Simulation summary

- isolated neutral As–Xe atom pair, lowest electronic state found, classical scattering by the repulsive part of the potential, by centre-of-mass energy: scalar-relativistic Hartree-Fock (remark: not checked against measurements) momentum-transfer cross section (at 100 eV) 5.33 Å², momentum-transfer cross section (at 300 eV) 3.22 Å², momentum-transfer cross section (at 1000 eV) 1.76 Å², momentum-transfer cross section (at 3000 eV) 0.914 Å²
- an isolated pair of neutral C and P atoms, lowest electronic state found, classical scattering by the repulsive part of the potential, by centre-of-mass energy: scalar-relativistic LDA (remark: not checked against measurements) momentum-transfer cross section (at 100 eV) 1.89 Å², momentum-transfer cross section (at 300 eV) 0.940 Å², momentum-transfer cross section (at 1000 eV) 0.389 Å², momentum-transfer cross section (at 3000 eV) 0.144 Å²
- isolated neutral Sc–Ir atom pair, lowest electronic state found, classical scattering by the repulsive part of the potential, by centre-of-mass energy: scalar-relativistic CCSD(T) (remark: not checked against measurements) momentum-transfer cross section (at 100 eV) 4.02 Å², momentum-transfer cross section (at 300 eV) 2.65 Å²
- an isolated pair of neutral H and Au atoms, lowest electronic state found, classical scattering by the repulsive part of the potential, by centre-of-mass energy: scalar-relativistic PBE0 (remark: not checked against measurements) momentum-transfer cross section (at 100 eV) 1.17 Å², momentum-transfer cross section (at 300 eV) 0.597 Å², momentum-transfer cross section (at 1000 eV) 0.235 Å², momentum-transfer cross section (at 3000 eV) 0.0868 Å²
- isolated neutral Al–La atom pair, lowest electronic state found, classical scattering by the repulsive part of the potential, by centre-of-mass energy: scalar-relativistic PBE0 (remark: not checked against measurements) momentum-transfer cross section (at 100 eV) 4.50 Å², momentum-transfer cross section (at 300 eV) 2.49 Å², momentum-transfer cross section (at 1000 eV) 1.23 Å², momentum-transfer cross section (at 3000 eV) 0.582 Å²
- isolated neutral Cu–Pd atom pair, lowest electronic state found, classical scattering by the repulsive part of the potential, by centre-of-mass energy: scalar-relativistic CCSD(T) (remark: not checked against measurements; less sure, as one determinant describes the pair poorly) momentum-transfer cross section (at 100 eV) 4.10 Å²
- isolated neutral F–Pt atom pair, lowest electronic state found, classical scattering by the repulsive part of the potential, by centre-of-mass energy: scalar-relativistic LDA (remark: not checked against measurements) momentum-transfer cross section (at 100 eV) 3.05 Å², momentum-transfer cross section (at 300 eV) 1.91 Å², momentum-transfer cross section (at 1000 eV) 1.01 Å², momentum-transfer cross section (at 3000 eV) 0.502 Å²
- an isolated pair of neutral Na and Fe atoms, lowest electronic state found, classical scattering by the repulsive part of the potential, by centre-of-mass energy: scalar-relativistic LDA (remark: not checked against measurements) momentum-transfer cross section (at 100 eV) 2.68 Å², momentum-transfer cross section (at 300 eV) 1.50 Å², momentum-transfer cross section (at 1000 eV) 0.701 Å², momentum-transfer cross section (at 3000 eV) 0.324 Å²
- isolated neutral B–V atom pair, lowest electronic state found, classical scattering by the repulsive part of the potential, by centre-of-mass energy: scalar-relativistic CCSD(T) (remark: not checked against measurements; less sure, as one determinant describes the pair poorly) momentum-transfer cross section (at 100 eV) 1.81 Å², momentum-transfer cross section (at 300 eV) 1.01 Å², momentum-transfer cross section (at 1000 eV) 0.423 Å², momentum-transfer cross section (at 3000 eV) 0.166 Å²
- isolated neutral Ge–Pb atom pair, lowest electronic state found, classical scattering by the repulsive part of the potential, by centre-of-mass energy: scalar-relativistic MP2 (remark: not checked against measurements) momentum-transfer cross section (at 100 eV) 4.86 Å², momentum-transfer cross section (at 300 eV) 3.20 Å²
- isolated neutral Cd–In atom pair, lowest electronic state found, classical scattering by the repulsive part of the potential, by centre-of-mass energy: scalar-relativistic CCSD(T) (remark: not checked against measurements; less sure, as one determinant describes the pair poorly) momentum-transfer cross section (at 300 eV) 3.55 Å²
- isolated neutral Tc–Pb atom pair, lowest electronic state found, classical scattering by the repulsive part of the potential, by centre-of-mass energy: scalar-relativistic PBE0 (remark: not checked against measurements) momentum-transfer cross section (at 100 eV) 5.72 Å², momentum-transfer cross section (at 300 eV) 3.67 Å², momentum-transfer cross section (at 1000 eV) 2.10 Å², momentum-transfer cross section (at 3000 eV) 1.18 Å²
- isolated neutral S–Ru atom pair, lowest electronic state found, classical scattering by the repulsive part of the potential, by centre-of-mass energy: scalar-relativistic PBE0 (remark: not checked against measurements) momentum-transfer cross section (at 100 eV) 3.64 Å², momentum-transfer cross section (at 300 eV) 2.32 Å², momentum-transfer cross section (at 1000 eV) 1.20 Å², momentum-transfer cross section (at 3000 eV) 0.581 Å²
- an isolated pair of neutral O and Rb atoms, lowest electronic state found, classical scattering by the repulsive part of the potential, by centre-of-mass energy: scalar-relativistic r2SCAN (remark: not checked against measurements) momentum-transfer cross section (at 100 eV) 2.62 Å², momentum-transfer cross section (at 300 eV) 1.59 Å², momentum-transfer cross section (at 1000 eV) 0.756 Å², momentum-transfer cross section (at 3000 eV) 0.335 Å²
- system of two uncharged Cd atoms in free space, lowest electronic state found, classical scattering by the repulsive part of the potential, by centre-of-mass energy: scalar-relativistic r2SCAN (remark: not checked against measurements) momentum-transfer cross section (at 100 eV) 5.45 Å², momentum-transfer cross section (at 300 eV) 3.50 Å², momentum-transfer cross section (at 1000 eV) 1.94 Å², momentum-transfer cross section (at 3000 eV) 1.07 Å²
- isolated neutral Al–As atom pair, lowest electronic state found, classical scattering by the repulsive part of the potential, by centre-of-mass energy: scalar-relativistic PBE0 (remark: not checked against measurements) momentum-transfer cross section (at 100 eV) 3.16 Å², momentum-transfer cross section (at 300 eV) 1.83 Å², momentum-transfer cross section (at 1000 eV) 0.925 Å², momentum-transfer cross section (at 3000 eV) 0.425 Å²